Calculated properties

## Cu2HgSiTe2S2 in C2, no. 5, F on the Te site
DFT-HSE06 results
ε(-1/+1) − Ev: 0.75 eV
Ec − ε(-1/+1): 0.26 eV

## EuRuOsP2 in I-4m2, no. 119
DFT-r2SCAN results
Vzz at the Os nucleus: 18.6 ×10²¹ V/m²
EFG asymmetry parameter η at the Os site: 0.00
Os quadrupolar coupling magnitude: 386 MHz
max. NQR freq. (Os): 193 MHz

## Rb2MoO2F4 in Ama2, no. 40, vanadium on the Mo site, in the growth that favours it most
r2SCAN with HSE06 band edges results
energy of formation for net charge 0 with the electron chemical potential at the VBM: 1.82 eV
energy of formation for net charge -1 with the electron chemical potential at the VBM: 4.13 eV

## Sc2Ru3Zn in R-3m
r2SCAN with spin–orbit coupling results
Ru orbital moment for magnetization along the c axis: 0.027 Bohr magnetons
m_orb(Ru) for M ∥ a: 0.033 Bohr magnetons

## TiAu in P4/mmm
DFT-r2SCAN results
Vzz at the Au nucleus: -19.7 ×10²¹ V/m²
EFG asymmetry parameter η at the Au site: 0.00

## RbMnInCl4 in P21/m, no. 11
r2SCAN with spin–orbit coupling results
orbital magnetic moment of manganese with spins along the b axis: 0.005 Bohr magnetons
local orbital moment on Mn with [1 0 0.23] as the spin quantisation axis: 0.005 Bohr magnetons

## Pd2PtCu in Cmmm, no. 65
DFT-r2SCAN results
Vzz at the Pd nucleus: -0.87 ×10²¹ V/m²
Pd quadrupolar coupling magnitude: 13.9 MHz
max. NQR freq. (Pd): 3.84 MHz
Vzz at the Pt nucleus: 2.05 ×10²¹ V/m²
EFG asymmetry parameter η at the Pt site: 0.31

## KHgCdCl5 in C2/c, no. 15
r2SCAN+rVV10 results
Vzz at the Hg nucleus: 10.4 ×10²¹ V/m²
EFG asymmetry parameter η at the Hg site: 0.87

## La3PdCu3 in Imm2, no. 44
DFT-r2SCAN results
plasma energy ħω_p: 2.85 eV
√⟨v_F²⟩: 3.21 ×10⁵ m/s
λ × ρ0: 21.4 ×10⁻¹⁶ Ω m²
lowest plasma frequency ωp: 1.82 eV
largest principal plasma frequency: 3.57 eV
ρ × λ (best axis): 15.4 ×10⁻¹⁶ Ω m²

## Ca11Re4O24 in I41
DFT-r2SCAN results
single-crystal elastic constant C16: -9.0 GPa

## Mg(HSeO3)2 in P21/c, holes
r2SCAN with spin–orbit coupling results
remark: The holes are so heavy that they may hop rather than move in bands, which the calculation assumes
Seebeck coefficient (1e+18 cm⁻³ doping, 900 K): 836 uV/K
Seebeck coefficient (1e+19 cm⁻³ doping, 900 K): 637 uV/K
Seebeck coefficient (1e+20 cm⁻³ doping, 900 K): 438 uV/K
Seebeck coefficient (1e+21 cm⁻³ doping, 900 K): 238 uV/K

## RbPaIrO6 in Imma, no. 74
DFT-r2SCAN results
Vzz at the Ir nucleus: 11.4 ×10²¹ V/m²
EFG asymmetry parameter η at the Ir site: 0.20

## Sr2Au2Bi in P4/mbm, no. 127, recoil-free γ-ray resonance absorption by gold-197
r2SCAN+rVV10 results
electric quadrupole splitting at the gold nucleus: 2.66 mm/s
Vzz at the Au nucleus: 24.5 ×10²¹ V/m²
EFG asymmetry parameter η at the Au site: 0.36

## LaAu2Ga in P63/mmc, no. 194, recoil-free γ-ray resonance absorption by gold-197
DFT-r2SCAN results
electric quadrupole splitting at the gold nucleus: 0.76 mm/s
Vzz at the Au nucleus: 7.15 ×10²¹ V/m²
EFG asymmetry parameter η at the Au site: 0.00

## HfTi2Pd4Sb4 in I-42m, no. 121
GW (G0W0 from r2SCAN) results
calculated band gap with SOC: 0.76 eV

## SrWMnP2 in I-4m2
r2SCAN with spin–orbit coupling results
magnetocrystalline anisotropy constant: 3.18 MJ/m³
E_MAE: 1.9 meV per magnetic atom
μ₀H_a: 21 T
hardness parameter κ: 5.36
theoretical maximum energy product: 28 kJ/m³